Calculations on a (010) slab of monoclinic MgSbSe₂I (space group C2/m, #12) (4.0 Å slab) with HSE yield a γ_surf of 0.18 J m⁻².
Calculations on a (100) slab of tetragonal NaLiSeO₄ (space group I4̄, #82) (10.5 Å slab) with TASK yield an E_vac − E_VBM of 7.81 eV.
With r²SCAN, we obtain for a (311) slab of L1₂-ordered Pd₃Ag (10.6 Å slab) a mean distance to the closest neighbouring atom of 2.734 Å, a separation of the film's two opposite outermost atomic planes of 9.510 Å and a shortest interatomic distance of 2.678 Å.
Calculations on monoclinic ordered Sr₀.₇₅Ca₀.₂₅ZrO₃ (space group Pm, #6) with MS0 yield an electron effective mass m* of 0.73 m0.
With r²SCAN, we obtain for tetragonal scandium ruthenium cobalt phosphide ScRuCoP₂ (space group I4̄m2, #119) a formation energy from the elements of -0.98 eV per atom.
Calculations on a (110) slab of orthorhombic RuPd₅GeSi₂ (space group Amm2, #38) (6.9 Å slab) with PET-OMAD-S (machine-learned potential) yield a γ_surf of 1.74 J m⁻².
With GGA-PBEsol, we obtain for tetragonal Pd-Ni-Cu compound PdNiCu₄ (space group P4/mmm, #123) a lowest zone-center optical phonon frequency (negative if imaginary) of 97.38 cm^-1.
With SevenNet-0 (machine-learned potential), we obtain for As substituting for Sb in Y2Pt9Sb (space group P4/mmm) (1 in 4) (remark: doubtful) a substitution energy of 0.32 eV.
With GGA-PBEsol, we obtain for rhombohedral Y₈CP₃S₄ (space group R3̄m, #166) a mean density of states in a window of roughly ±0.4 eV centred on E_F of 0.264 states/eV per atom.
With WC, we obtain for the (11-20) surface of HfPo (space group P63/mmc) (7.4 Å film) a γ_surf of 0.79 J m⁻².
Calculations on substitutional Mg on the In site in tetragonal Lu-Ni-In compound Lu₂Ni₂In (space group P4/mbm, #127) (1 out of 6) with r²SCAN yield a lattice parameter a of 7.250 Å, a unit cell dimension c of 3.538 Å, an average of the 14 shortest interatomic distances from the doping site of 3.177 Å and a change in cell volume per atom of 0.220 %.
With SevenNet-0 (machine-learned potential), we obtain for a neutral O vacancy (site 9 of 10) in triclinic In₂SiO₅ (space group P1̄, #2) (32-atom supercell, referenced to the pure elements) a formation enthalpy of 5.29 eV.
Calculations on a (110) slab of tetragonal aluminium nitride (space group P4₂/mnm, #136) (9.4 Å slab) with DFT-LDA (remark: doubtful: it includes the strain energy of another functional's geometry) yield a γ_surf of 2.63 J m⁻².
With HSE, we obtain for a (001) slab of monoclinic nickel gold silicide Ni₄Au₂Si₇ (space group C2/m, #12) (14.9 Å slab) a computed bandgap energy of 0.00 eV.
Calculations on the (110) surface of Mn2CoSn (space group F-43m) (4.2 Å film) with DFT-LDA yield a net spin moment of 2.04 μ_B/atom.
Calculations on the (001) surface of W2Cr (space group Cmcm) (6.5 Å film) with GGA-PBEsol yield an electron work function of 4.96 eV.
Calculations on a (001) slab of orthorhombic yttrium zinc germanide YZn₂Ge₂ (space group Cmcm, #63) (6.0 Å slab) with GGA-PBEsol yield an electron work function of 4.19 eV.
Calculations on substitutional In on the Si site (next to 3 C and 1 Ge) in trigonal ordered Sn₀.₅Si₁.₅GeC (space group P3m1, #156) (1 out of 12) with r²SCAN yield a lattice parameter a of 3.625 Å, a unit cell dimension c of 12.16 Å, an average of the 4 shortest interatomic distances from the doping site of 2.422 Å and a change in cell volume per atom of 1.748 %.
With PET-OMat-S (machine-learned potential), we obtain for a (001) slab of monoclinic Hf-Ta compound Hf₂Ta₃ (space group C2/m, #12) (8.7 Å slab) a γ_surf of 1.93 J m⁻².
With r²SCAN, we obtain for a (112̄0) slab of trigonal Nb₃TiC₂Ge₂ (space group P3m1, #156) (6.3 Å slab) a mean distance to the closest neighbouring atom of 2.230 Å, a separation of the film's two opposite outermost atomic planes of 5.001 Å and a shortest interatomic distance of 2.052 Å.
Calculations on the (010) surface of TiAl5 (space group C2/m) (8.5 Å film) with PBEsol+DMFT yield a max. long-lived d moment (PM state) of 0.220 μ_B, a largest equal-time local magnetic moment of any d shell of 1.688 μ_B and a quasiparticle mass renormalization of 1.133.
Calculations on a neutral N vacancy (site 1 of 3) in trigonal HfNb₅C₃N₃ (space group P3m1, #156) (48-atom supercell, referenced to the pure elements) with SevenNet-0 (machine-learned potential) yield a formation enthalpy of 1.43 eV.
With r²SCAN, we obtain for a (110) slab of cubic W-Mn-Fe-Al compound WMnFeAl (space group F4̄3m, #216) (8.2 Å slab) (remark: doubtful) a computed bandgap energy of 0.00 eV.
Calculations on tetragonal iron manganese tin nitride Fe₂MnSnN (space group P4/mmm, #123) with PET-OMat-S (machine-learned potential) yield an elastic modulus C44 of 48.11 GPa and a Voigt-Reuss-Hill Poisson ratio ν_VRH of 0.218.
With MEAM (force field), we obtain for FeCo8Ni3 (space group P-31m) a polycrystalline shear modulus in the Voigt-Reuss-Hill approximation of 86.08 GPa, an aggregate Young's modulus Y (VRH) of 227.3 GPa, an elastic modulus C11 of 333.9 GPa, an elastic modulus C12 of 159.8 GPa, an elastic modulus C13 of 140.6 GPa and an elastic modulus C33 of 347.3 GPa.
Calculations on Ga substituting for Si (3-fold site) in CeCoSi2 (space group Cmcm) (1 in 16) with PET-OMat-S (machine-learned potential) yield a substitution energy of 0.54 eV.
Calculations on a (100) slab of monoclinic Sr₂ZnPAs (space group P2₁/m, #11) (21.1 Å slab) with HISS yield a computed minimum direct energy gap of 1.384 eV.
With PET-OMat-S (machine-learned potential), we obtain for a (100) slab of tetragonal tin mercury sulfide Sn₂HgS₃ (space group I4/mmm, #139) (7.9 Å slab) a γ_surf of 0.06 J m⁻².
Calculations on a sheet of rhombohedral CaPS₃ (space group R3̄, #148) (layer number N = 1) with rVV10 yield an E_vac − E_VBM of 6.94 eV.
Calculations on a (001) slab of monoclinic zinc tungsten oxide Zn₂WO₄ (space group C2/c, #15) (4.3 Å slab) with r²SCAN (remark: doubtful: the cells may differ in a second way, such as a distortion that only some of them made, so their differences needn't come from the stated change) yield a γ_surf of 0.92 J m⁻².
Calculations on substitutional Cd on the Sn site in cubic Mn-Co-Sn compound MnCo₂Sn (space group Fm3̄m, #225) (x_Cd = 25%) with optB88-vdW yield a mean density of states in a window of roughly ±0.4 eV centred on E_F of 0.642 states/eV per atom, a spin polarisation near the Fermi level of 35.69 %, a total spin moment per cell of 18.51 μ_B and a largest single-site spin moment (m_max) of 3.134 μ_B.
Calculations on substitutional Mn on the W site in tetragonal Ti-W-Co-Al compound TiWCo₃Al₃ (space group P4̄m2, #115) (1 out of 4) with r²SCAN yield a substitution energy of -0.90 eV.